DFT results

At the r2SCAN level, SrPd2GaAl (space group P4/nmm) shows an ε1 at 633 nm of -13 and an ε2 at 633 nm of 9.8.